C6H17SbN2O5 in P-1 | r²SCAN+D3(BJ) | E$_f$ -0.46 eV/atom
Cd3HgSe4 in Pmm2 | r2SCAN meta-GGA | V/N 29.1 Å³ per atom
Ti3MoSi4C8 in R3m, at 3 GPa | r2SCAN meta-GGA | V/N 11.5 Å³ per atom
Sr$_3$Mg$_2$Ag$_2$As$_4$ in P-3m1 | PET-OMat-S+D3(BJ) (machine-learned potential) | lowest optical-branch frequency at the BZ center (negative for an imaginary mode) 49.92 1/cm